Calculated properties

formula  space group  functional  electron transport relaxation time τe [fs]  electron mobility μe along the most favorable axis, from full electron–phonon matrix elements [cm2/V·s]  absolute value of the Seebeck coefficient S at n = 10¹⁸ cm⁻³ (n-type, same model) [uV/K]  DOS effective mass m*d of electrons with HSE06 band energies [m0]  electron weighted mobility μw (mobility × DOS mass^(3/2)) [cm2/V·s]
Ag2S3  Fdd2  PBEsol, with HSE06's band energies  10  34  510  1.46  42